DFT results

| Compound | Symmetry | System | Method | Remark | Result |
|---|---|---|---|---|---|
| magnesium platinum arsenide MgPt5As | P4/mmm, tetragonal | neutral missing magnesium atom, Mg-rich | r²SCAN | - | formation energy 3.95 eV |
| Mg5In6Sn intermetallic | Immm, orthorhombic | (001) face, terminated by MgIn2 over Mg | r²SCAN | - | outer atoms move out from slab middle (In) 0.10 Å; outer atoms move out from slab middle (Mg) -0.09 Å |
| strontium palladium phosphide SrPd2P2 | I4/mmm, tetragonal | (001) face, terminated by a half layer of P over Sr | r²SCAN | - | work function 3.24 eV |
| Sr3GeO5 | I4cm | neutral Sr vacancy, site 4a at 0 0 0, Sr-rich | r²SCAN | - | unrelaxed formation energy 8.99 eV |
| lithium hafnium fluoride Li2HfF6 | P-31m, trigonal | lithium self-interstitial | r²SCAN with HSE06 band edges | - | unpaired electrons (charge +1) 0.00; unpaired electrons (charge 0) 1 |
| Ag4(SO4)Te | P213 | - | r²SCAN | - | computed least direct gap 1.35 eV; computed band gap with spin-orbit coupling 1.21 eV |
| pinchite (Hg5O4Cl2) | - | (110) face, terminated by Cl over a half layer of Hg, 2 O, Hg and Hg3O2, from the bulk band edges | HSE06 | - | electron affinity 6.52 eV |
| tetragonal CsPb2Cl5(102) surface | I4/mcm, tetragonal | terminated by Pb over 2 Cl | r²SCAN+rVV10 | - | surface energy 0.29 J/m² |
| LaBiO4 | C2/c | La on Bi's site | r²SCAN with HSE06 band edges | - | unpaired electrons (charge +2) 0.00; unpaired electrons (charge +1) 1; unpaired electrons (charge 0) 0.00; unpaired electrons (charge -2) 0.00 |
| C4H14CdCl4N2 | P21/c | (001) surface, ending in H (out of HCl) over Cl (out of HCl) and H | r²SCAN+rVV10 | - | surface energy 0.23 J/m² |
| beta-SrGe(PO4)2(100) surface | - | terminated by O over O and P | r²SCAN | - | computed gap at face 3.19 eV |
| scandium niobium silicide Sc2Nb3Si4 | Pnma, orthorhombic | (001) face, terminated by a half layer of Nb over 2 Si, Si, Si, Sc2Nb2, Sc2Nb2, Si, Si, 2 Si, 2 Nb and 2 Si | r²SCAN | - | tensile surface stress averaged over directions 1.3 N/m |
| fluorite CaF2 | - | missing calcium atom neighboring a sodium dopant on a calcium site | HSE06 | the host may rearrange around Na_Ca–v_Ca(0); the host may rearrange around Na_Ca–v_Ca(-1) | transition level above valence band (0/-1) 1.43 eV; transition level below conduction band (0/-1) 8.02 eV |
| Bi2CuSbO6 | P21/c, monoclinic | nitrogen dopant on an oxygen site, site 4e at 0.36 0.05 0.23, in the growth that favours it most | r²SCAN with HSE06 band edges | further charges may be stable | formation energy with Fermi level in mid gap 2.30 eV |
| HgxZn1−xSe (x = 0.114) | F-43m, cubic | randomly substituted solid solution | r²SCAN+rVV10 | - | mixing energy 6.1 meV/atom; interaction parameter 0.121 eV per shared site; density 5.75 g/cm³; volume above Vegard's law -0.2 % |
| aluminum selenide Al2Se3 | Cc, monoclinic | (010) face, terminated by AlSe3 over Al | r²SCAN | - | outer atoms move out from slab middle (Al) -1.31 Å |